We ran DFT-PBEsol on GeSb2Te4 in I-4m2, #119 and found that its length of lattice vector a is 6.016 Å, its c is 11.88 Å, its mass per unit volume is 6.382 g/cm^3 and its ⟨d_NN⟩ is 2.969 Å. Experimentally, GeSb2Te4 (stable, layered, R-3m) has a density of 6.467 g/cm³ (calculated from lattice parameters).